Relaxed structures from a DFT study of the aqueous cleavage of the Si-O bond of Si(OH)F2-OH by F⁻; 3 further explicit waters

They can include metastable forms and fragments. Learned potentials proposed many of the starting structures.

The reactants' complex (3 F, 8 H, 5 O and 1 Si atoms, charge -1, singlet), relaxed in B3LYP-D4 in a continuum of water:
17
pbc="F F F"
O 1.454 1.026 1.289
Si 0.225 2.028 1.043
F 0.232 3.072 2.262
F 0.534 2.954 -0.24
O -1.247 1.42 0.939
F -1.826 -0.372 -0.642
O -0.735 -2.421 0.571
O 1.624 -1.15 -0.127
O 0.228 -0.061 -2.241
H 1.54 0.166 0.756
H -1.499 0.669 0.274
H -0.962 -2.368 1.512
H -1.223 -1.667 0.142
H 1.269 -0.811 -0.986
H 0.88 -1.706 0.21
H 0.116 -0.592 -3.043
H -0.61 -0.188 -1.72

The products' complex (3 F, 8 H, 5 O and 1 Si atoms, charge -1, singlet), relaxed in B3LYP-D4 in a continuum of water:
17
pbc="F F F"
O 0.223 0.727 -0.511
Si 0.562 2.025 -1.293
F -0.583 2.526 -2.305
F 1.87 1.935 -2.223
O -1.989 -0.806 -0.663
F 0.843 3.317 -0.379
O -0.688 -2.254 1.384
O 0.338 0.276 2.146
O 1.429 -1.747 -0.614
H 1.272 0.256 2.402
H -1.219 -0.178 -0.646
H -2.745 -0.284 -0.358
H -0.305 -1.453 1.807
H 0.343 0.511 1.181
H -1.267 -1.869 0.69
H 1.079 -0.826 -0.662
H 0.837 -2.157 0.045

An intermediate (3 F, 8 H, 5 O and 1 Si atoms, charge -1, singlet), relaxed in B3LYP-D4 in a continuum of water:
17
pbc="F F F"
O -0.608 -1.004 -1.718
Si 0.517 -1.552 -0.61
F 1.662 -1.85 -1.85
F 0.532 -3.151 -0.237
O 1.59 -0.54 0.185
F -0.616 -1.296 0.636
O -2.069 1.365 -1.229
O -1.571 1.143 1.561
O 1.122 1.847 1.488
H -0.288 -1.009 -2.633
H 1.32 0.983 1.053
H -1.972 1.424 -0.254
H -1.583 0.541 -1.448
H -1.371 0.211 1.347
H -0.671 1.536 1.628
H 1.563 1.801 2.349
H 2.441 -0.45 -0.269

An intermediate (3 F, 8 H, 5 O and 1 Si atoms, charge -1, singlet), relaxed in B3LYP-D4 in a continuum of water:
17
pbc="F F F"
O -0.036 0.895 -1.461
Si -0.297 -0.652 -1.865
F -1.814 -1.26 -1.877
F 0.959 -1.678 -2.064
O -0.267 -1.265 -0.063
F -0.365 -0.365 -3.512
O 0.314 1.621 0.963
O 1.853 -0.418 1.23
O -1.789 0.235 1.455
H 0.106 1.207 -0.485
H 0.612 -1.084 0.402
H 0.483 2.562 1.107
H -1.018 0.902 1.387
H 1.385 0.489 1.188
H 2.647 -0.331 0.681
H -1.821 -0.043 2.382
H -0.951 -0.814 0.53
